An In atom (neighbours O at 2.08, 2.09, 2.16 and 2.16 Å; H at 1.87 Å; nearest metal Ga at 3.17 Å; 1.87 Å from the defect) at an O vacancy holding one H (charge +1; as H on metal; the missing O was bonded to 2 In and 1 Ga; nearest metals In at 2.0 Å, Ga at 2.0 Å, In at 2.1 Å, Ga at 3.0 Å and In at 3.5 Å) in amorphous InGaZnO4 of low density (5.24 g/cm³) was studied in r2SCAN ΔSCF (remark: not checked against measurements; a learned potential made the glass; without the cell's charged background, about 0.2 eV higher per unit of positive charge), where its In 3d XPS binding energy shift vs. the mean over In atoms in the defect-free film equals 0.13 eV.

Within LAK ΔSCF on r2SCAN geometries, the nearest metal to an H on metal at an O vacancy holding two H (charge 0) in amorphous In-Ga-Zn oxide (In:Ga:Zn = 10:1:1) (remark: not checked against measurements; a learned potential made the glass) is found to have an average In 3d binding energy shift for 7 sites occupied by In, with respect to the In average in the defect-free film of 0.01 eV, a lower end of the range of In 3d binding-energy shifts ΔE$_b$ at 7 In sites (zero at the In mean of the film without defects) of -0.28 eV, an In 3d chemical shift with respect to the average In 3d binding energy in the defect-free film, highest of 7 sites where that atom is indium of 0.33 eV and a 1σ spread of the In 3d core-level binding-energy shift over 7 sites where that atom is In of 0.25 eV.

Within HSE06 ΔSCF on r2SCAN geometries, an In atom (with a share of the trapped electrons; neighbours O at 2.18, 2.22, 2.32 and 2.38 Å; nearest metal Zn at 2.67 Å; 1.62 Å from the defect) at an O vacancy holding one H (charge -1; as H on metal; the missing O was bonded to 3 Ga; nearest metals In at 1.6 Å, Zn at 1.7 Å, In at 2.6 Å, Ga at 2.7 Å and Zn at 3.9 Å) in amorphous phase of In-Ga-Zn-O with 1:2:1 cation stoichiometry (remark: not checked against measurements; a learned potential made the glass; metals trap two of the electrons, and in HSE06 such forms are almost never as stable as charge +1; without the cell's charged background, about 0.2 eV higher per unit of positive charge) is found to have an In 3d XPS binding energy shift vs. the mean over In atoms in the defect-free film of -0.35 eV.

An In atom (with a share of the trapped electrons; neighbours O at 2.12, 2.19, 2.21 and 2.30 Å; nearest metal In at 2.99 Å; 3.92 Å from the defect) at interstitial H (charge -1; as a hydroxyl; nearest metals In at 2.6 Å, In at 2.7 Å, In at 2.7 Å, In at 3.2 Å and In at 3.2 Å) in a-In$_2$O$_3$ was studied in r2SCAN ΔSCF (remark: not checked against measurements; a learned potential made the glass; it may ionize in a larger cell; metals trap two of the electrons, and in HSE06 such forms are almost never as stable as charge +1; includes a lasting rearrangement of the glass; without the cell's charged background, about 0.2 eV higher per unit of positive charge), where its In 3d XPS binding energy shift vs. the mean over In atoms in the defect-free film equals -0.54 eV.

Within LAK ΔSCF on r2SCAN geometries, an In atom (neighbours O at 2.05, 2.05, 2.06 and 2.16 Å; nearest metal Zn at 3.24 Å; 3.5 Å from the defect) at an O vacancy (charge +2; the missing O was bonded to 2 In, 1 Ga and 1 Zn; nearest metals Zn at 2.0 Å, In at 2.2 Å, Ga at 2.3 Å, In at 2.6 Å and Zn at 3.1 Å) in amorphous In-Ga-Zn oxide (In:Ga:Zn = 4:2:3) (remark: not checked against measurements; a learned potential made the glass; without the cell's charged background, about 0.2 eV higher per unit of positive charge) is found to have an In 3d XPS binding energy shift vs. the mean over In atoms in the defect-free film of 0.72 eV.

Within r2SCAN ΔSCF, an In atom (neighbours O at 2.13, 2.22, 2.24, 2.27 and 2.48 Å; H at 1.74 Å; nearest metal Zn at 3.16 Å; 1.74 Å from the defect) at interstitial H (charge -1; as H on metal; nearest metals In at 1.7 Å, In at 3.1 Å, In at 3.3 Å, Ga at 3.6 Å and Zn at 3.7 Å) in amorphous In-Ga-Zn oxide (In:Ga:Zn = 3:1:2) (remark: not checked against measurements; a learned potential made the glass; usually not the lowest form at this charge; without the cell's charged background, about 0.2 eV higher per unit of positive charge) is found to have an In 3d XPS binding energy shift vs. the mean over In atoms in the defect-free film of -0.21 eV.

A hafnium-on-gallium substitution (Hf$_{\mathrm{Ga}}$) in CuAu-I ordered In$_{0.5}$Ga$_{0.5}$As (In and Ga in alternate (001) planes (the real alloy is mostly random), charge +1, atom: In with 4 As at 2.62 to 2.66 Å, 4.2 Å from the defect) was studied in HSE06 ΔSCF on r2SCAN geometries (remark: such values missed their lab check, which had only other elements; one k-point can split like atoms by about 0.3 eV), where its In 3d core-level binding energy shift from the defect-free crystal equals 0.27 eV.

An In atom (with a share of the trapped electrons; neighbours O at 2.18, 2.22, 2.28 and 2.28 Å; nearest metal Zn at 2.94 Å; 2.71 Å from the defect) at interstitial H (charge -1; as a hydroxyl; nearest metals Zn at 2.4 Å, Zn at 2.4 Å, Zn at 2.6 Å, Zn at 2.7 Å and In at 2.7 Å) in amorphous In-Ga-Zn oxide (In:Ga:Zn = 1:3:6) was studied in r2SCAN ΔSCF (remark: not checked against measurements; a learned potential made the glass; it may ionize in a larger cell; metals trap two of the electrons, and in HSE06 such forms are almost never as stable as charge +1; without the cell's charged background, about 0.2 eV higher per unit of positive charge), where its In 3d XPS binding energy shift vs. the mean over In atoms in the defect-free film equals -0.74 eV.

Within r2SCAN ΔSCF, an In atom (with a share of the trapped electrons; neighbours O at 2.24, 2.30, 2.51 and 2.54 Å; nearest metal Ga at 3.23 Å; 3.88 Å from the defect) at interstitial H (charge -1; as a hydroxyl; nearest metals Ga at 2.4 Å, In at 2.6 Å, In at 2.7 Å, Ga at 2.8 Å and Ga at 2.9 Å) in amorphous indium-gallium oxide (1:1 In:Ga) (remark: not checked against measurements; a learned potential made the glass; the structure isn't a minimum in HSE06; metals trap two of the electrons, and in HSE06 such forms are almost never as stable as charge +1; includes a lasting rearrangement of the glass; without the cell's charged background, about 0.2 eV higher per unit of positive charge) is found to have an In 3d XPS binding energy shift vs. the mean over In atoms in the defect-free film of -0.23 eV.

Within LAK ΔSCF on r2SCAN geometries, an In atom (neighbours O at 2.02, 2.07, 2.17, 2.22, 2.35 and 2.49 Å; nearest metal In at 3.09 Å; 2.64 Å from the defect) at interstitial H (charge +1; as a hydroxyl; nearest metals Ga at 2.4 Å, In at 2.6 Å, In at 2.9 Å, In at 2.9 Å and In at 3.1 Å) in amorphous phase of In-Ga-Zn-O with 3:2:1 cation stoichiometry (remark: not checked against measurements; a learned potential made the glass; includes a lasting rearrangement of the glass; without the cell's charged background, about 0.2 eV higher per unit of positive charge) is found to have an In 3d XPS binding energy shift vs. the mean over In atoms in the defect-free film of 0.32 eV.

Within PBEsol ΔSCF on r2SCAN geometries, a silicon-on-indium substitution (Si$_{\mathrm{In}}$) in zinc-blende InP (F$\bar{4}$3m) (charge +1, atom: In with 4 P at 2.55 to 2.63 Å, 4.1 Å from the defect) (remark: such values missed their lab check, which had only other elements; one k-point can split like atoms by about 0.3 eV) is found to have an In 3d core-level binding energy shift from the defect-free crystal of 0.28 eV.

An In atom (with a share of the trapped electrons; neighbours O at 2.15, 2.18, 2.19, 2.24 and 2.41 Å; nearest metal Ga at 2.73 Å; 1.94 Å from the defect) at an O vacancy (charge 0; the missing O was bonded to 1 In and 2 Ga; nearest metals Ga at 1.2 Å, In at 1.9 Å, Ga at 2.1 Å, Ga at 3.3 Å and Zn at 3.4 Å) in amorphous In-Ga-Zn oxide (In:Ga:Zn = 2:1:2) was studied in LAK ΔSCF on r2SCAN geometries (remark: not checked against measurements; a learned potential made the glass; it may ionize in a larger cell), where its In 3d XPS binding energy shift vs. the mean over In atoms in the defect-free film equals -0.58 eV.

Within HSE06 ΔSCF on r2SCAN geometries, an In atom (with a share of the trapped electrons; neighbours O at 2.10, 2.11, 2.11, 2.15 and 2.53 Å; nearest metal In at 2.88 Å; 6.21 Å from the defect) at interstitial H (charge -1; as a hydroxyl; nearest metals Zn at 2.2 Å, In at 2.4 Å, In at 2.6 Å, Ga at 2.7 Å and Zn at 3.2 Å) in amorphous In-Ga-Zn oxide (In:Ga:Zn = 4:1:1) (remark: not checked against measurements; a learned potential made the glass; the structure isn't a minimum in HSE06; metals trap two of the electrons, and in HSE06 such forms are almost never as stable as charge +1; includes a lasting rearrangement of the glass; without the cell's charged background, about 0.2 eV higher per unit of positive charge) is found to have an In 3d XPS binding energy shift vs. the mean over In atoms in the defect-free film of -0.38 eV.

Within r2SCAN ΔSCF, an In atom (with a share of the trapped electrons; neighbours O at 2.07, 2.10 and 2.30 Å; nearest metal In at 2.78 Å; 3.05 Å from the defect) at an O vacancy holding one H (charge -1; as H on metal; the missing O was bonded to 3 In and 1 Zn; nearest metals Zn at 1.9 Å, In at 2.2 Å, In at 2.6 Å, In at 3.1 Å and Zn at 3.7 Å) in amorphous phase of In-Ga-Zn-O with 1:1:2 cation stoichiometry (remark: not checked against measurements; a learned potential made the glass; metals trap two of the electrons, and in HSE06 such forms are almost never as stable as charge +1; includes a lasting rearrangement of the glass; without the cell's charged background, about 0.2 eV higher per unit of positive charge) is found to have an In 3d XPS binding energy shift vs. the mean over In atoms in the defect-free film of -0.08 eV.

Within r2SCAN ΔSCF on HSE06 geometries, an In atom (bonded to 4 O at 2.09 to 2.15 Å and 1 F at 2.10 Å; bonded to the added F; 0.8 Å into the amorphous InGaZnO4 from the interface) at an O vacancy with added 2 F (charge 0; 1.3 Å into the amorphous InGaZnO4 from the interface) in a stack of amorphous InGaZnO$_4$ capped with amorphous SiO$_2$ (remark: atoms' shifts narrowly missed their lab check; one small model of the interface) is found to have an In 3d core-level shift relative to the same atom in the defect-free structure of 0.38 eV.

An In atom (neighbours O at 2.08, 2.11, 2.21, 2.22 and 2.32 Å; nearest metal Zn at 3.19 Å; 2.2 Å from the defect) at an O vacancy (charge +2; the missing O was bonded to 3 In; nearest metals In at 2.2 Å, In at 2.2 Å, In at 2.7 Å, In at 3.4 Å and In at 3.6 Å) in amorphous In-Ga-Zn oxide (In:Ga:Zn = 3:1:1) was studied in r2SCAN ΔSCF (remark: not checked against measurements; a learned potential made the glass; includes a lasting rearrangement of the glass; without the cell's charged background, about 0.2 eV higher per unit of positive charge), where its In 3d XPS binding energy shift vs. the mean over In atoms in the defect-free film equals 0.32 eV.